DFT results

r2SCAN+rVV10 gives BaPdZrSe3 (No. 11) an interband contribution to ε2 at 0.5 eV of 0.43, an interband contribution to ε2 at 0.75 eV of 0.56, an interband contribution to ε2 at 1 eV of 1.5, an interband contribution to ε2 at 1.25 eV of 1.7, an interband contribution to ε2 at 1.5 eV of 3.3 and an interband contribution to ε2 at 2 eV of 5.6.
r2SCAN + SOC predicts that Rb2NbOF5 (No. 107) has a r2SCAN Eg w/ SOC of 5.05 eV.
r2SCAN+rVV10 gives Cs3Ag2I7 (I4/mmm) an average partial charge on cesium by Bader partitioning of 0.83 e, an average partial charge on silver by Bader partitioning of 0.42 e and an average partial charge on iodine by Bader partitioning of -0.48 e.
r2SCAN+rVV10 predicts that K2LaUS4 (P2/m) has a magnetic moment per atom of 0.38 μ_B/atom.
r2SCAN+U+rVV10 gives RbCo2SbBr8 (No. 148) a me* (∥ ab) of 6.7 m0.
r2SCAN+rVV10 gives CrIrTe4 (C2/m) a largest on-site spin moment (sphere-integrated) of 3.05 Bohr magnetons.
r2SCAN gives HfNbMo (Amm2) a formation energy from the elements of -0.07 eV/atom.
r2SCAN gives Zr2CoAl3 (No. 166) a B0 of 125 GPa.